DFT results

Ru_ad on free-standing ML 2H-MoSe2 | HSE (remark: the same atoms are lower as another defect; such sites, shapes and spins missed their lab check) | vertical height of Ru above the outermost atomic layer of the monolayer, charge state 0 1.23 Å | Bader charge of Ru for the defect in charge state 0 0.18 e | spin magnetic moment per supercell, charge state -1 1 μB | nearest-neighbor Ru–Se distance in charge state -1 2.29 Å | vertical height of Ru above the outermost atomic layer of the monolayer, charge state -1 1.15 Å | Bader charge of Ru for the defect in charge state -1 0.03 e